Compound; Symmetry; Case; Functional; Remark; Surface energy γ [J/m2]
μ-Ta6Co7(10-11); -; 12.3 Å slab; EAM (force field); -; 2.38
Hf2S (hafnium sulfide); P-3m1, #164; (11-20)-oriented surface, 5.1 Å slab; DFT-PBEsol; -; 1.84
Ti4IrAu intermetallic; P4/mmm, #123; (110)-oriented surface, 8.6 Å slab; HSEsol; doubtful: it includes the strain energy of another functional's geometry; 2.40
Hf3Mo2Pd; Cmmm; (010) surface, 6.9 Å film; r2SCAN+SOC; doubtful: it includes the strain energy of another functional's geometry; 2.67
Ti2TaNi2Al5 intermetallic; P4/mbm, #127; (101)-oriented surface, 3.6 Å slab; DFT-HSE06; doubtful: it includes the strain energy of another functional's geometry; 1.94
SrMg4Ga2; Cmmm; (100) surface, 11.3 Å film; r2SCAN+SOC; doubtful: it includes the strain energy of another functional's geometry; 0.92
Be2Hf; P6/mmm; (11-20) surface, 11.3 Å film; DFT-HSE06; doubtful: it includes the strain energy of another functional's geometry; 2.77
AuAg4In; C2/m; (100) surface, 17.3 Å film; PET-OMat-S (machine-learned potential); -; 0.81
NpIrSn intermetallic; P-62m, #189; (10-10)-oriented surface, 12.6 Å slab; DFT-PBEsol; -; 1.52
BeZnTe2; Cm; (010) surface, 10.3 Å film; DFT-HSE06; -; 0.32
BaSrBiAt; R3m; (11-20) surface, 5.0 Å film; DFT-r2SCAN; -; 0.43
Al2AsBi(110); I-42d, #122; 8.5 Å slab; rev-vdW-DF2; doubtful: it includes the strain energy of another functional's geometry; 0.65
FeIn2Se4 (iron indium selenide); I-42m, #121; (101)-oriented surface, 5.1 Å slab; DFT-r2SCAN; -; 0.35
SrAg2SbAs(100); P4/nmm, #129; 6.9 Å slab; DFT-r2SCAN; -; 0.61
Fe5Ge (iron germanide); P-3m1, #164; (11-20)-oriented surface, 4.0 Å slab; SOGGA; doubtful: it includes the strain energy of another functional's geometry; 2.55
CuInS2; Pnma; (100) surface, 19.2 Å film; DFT-HSE06; -; 0.22
Ca2Pd2In3 intermetallic; C2/m, #12; (100)-oriented surface, 9.5 Å slab; DFT-PBEsol; -; 0.91
GaAlAsSb(010); Cm, #8; 13.3 Å slab; DFT (LDA); doubtful: it includes the strain energy of another functional's geometry; 0.61
Co2Pt2Ni3 intermetallic; I4/mmm, #139; (001)-oriented surface, 12.2 Å slab; EAM (force field); -; 2.65
TlCuZrSe3; Cmcm; (110) surface, 11.0 Å film; r2SCAN+rVV10+SOC; doubtful: it includes the strain energy of another functional's geometry; 0.62
V4AuSiC2; P-6m2; (11-20) surface, 7.3 Å film; DFT-r2SCAN; -; 2.66
HgZn2S3 (mercury zinc sulfide); P3m1, #156; (11-20)-oriented surface, 9.7 Å slab; Stillinger-Weber (force field); -; 0.95
LaCuS2; P3m1; (11-20) surface, 10.1 Å film; DFT (LDA); doubtful: it includes the strain energy of another functional's geometry; 0.66
HfCuZn intermetallic; P-6m2, #187; (11-20)-oriented surface, 12.8 Å slab; DFT-HSE06; doubtful: it includes the strain energy of another functional's geometry; 1.78
BaAg2GeS4(001); I222, #23; 8.0 Å slab; DFT-PBEsol; -; 0.32
LaScNi2Sn2; P-3m1; (10-10) surface, 3.8 Å film; DFT-r2SCAN; -; 1.55
Ti2Ag5 intermetallic; I4/mmm, #139; (110)-oriented surface, 6.1 Å slab; DFT-PBEsol; -; 1.54
Rh2Ni3 intermetallic; Immm, #71; (001)-oriented surface, 12.8 Å slab; PET-OMat-S (machine-learned potential); -; 2.12
CaScNi2Al4 intermetallic; Amm2, #38; (010)-oriented surface, 6.0 Å slab; PET-OMat-S (machine-learned potential); -; 1.36
Ga6P2As3Sb(010); Cm, #8; 12.0 Å slab; DFT-PBEsol; -; 0.63
Ag2In; Pnma; (010) surface, 8.4 Å film; DFT-r2SCAN; -; 0.82
In2GaAlTe4 (indium gallium aluminum telluride); I-42m, #121; (100)-oriented surface, 16.6 Å slab; DFT-PBEsol; -; 0.21